Calculated properties

anatase-type SnO2 (space group I41/amd); r²SCAN; ΔE relative to Cc -389.5 meV atom⁻¹